{"formula": "HfZrSr2O6", "sg": "I4/m", "xc": "MACE-MPA-0 (machine-learned potential)", "formation energy [eV/atom]": -3.5}
{"formula": "Sn6S5Se", "sg": "P-3m1", "xc": "HSE06@PBE", "remark": "doubtful: the gap is so narrow that the bands may be crossed or inverted", "theoretical Eg^dir [eV]": 0.144}